Simulation summary

[GGA-PBEsol] monoclinic LiFeS2 in #12, +1.5% (001) biaxial strain: longest S bond length in the first coordination shell = 2.555 Å, strain along the (001) plane normal = -1.215 %
[GGA-PBEsol] monoclinic Cd3Zn3STe5 in #8, -1.5% (001) biaxial strain: longest S bond length in the first coordination shell = 2.540 Å, strain along the (001) plane normal = 1.053 %
[GGA-PBEsol] monoclinic Sb4Se2STe3 in #8, +1.5% (010) biaxial strain: longest S bond length in the first coordination shell = 2.600 Å, strain along the (010) plane normal = -0.736 %
[GGA-PBEsol] β-ferrous sulfate, +1% uniaxial strain parallel to [001]: longest S bond length in the first coordination shell = 1.511 Å, mean lateral strain ε_lat = -0.296 %